DFT results

HSE06 hybrid DFT predicts that Ga on the Nb site (GaNb) in Nb3S4 in P6_3/m (substitution level 1/12) has a density of states within about 0.4 eV of the Fermi level of 0.181 states/eV per atom.

HLE17 gives TaMoN in P4/nmm a density of states within about 0.4 eV of the Fermi level of 0.329 states/eV per atom.

LDA (VWN) predicts that the (110) surface of NiCuAl2 in P4/mmm (6.1 Å thick) (remark: doubtful: it includes the strain energy of another functional's geometry) has a surface energy of 1.61 J/m2.

HSE06 hybrid DFT predicts that Pt on the Nb site (PtNb) (next to 2 Au and 12 Nb) in Nb3Au2 in I4/mmm (substitution level 1/15) has a substitution energy of 0.11 eV.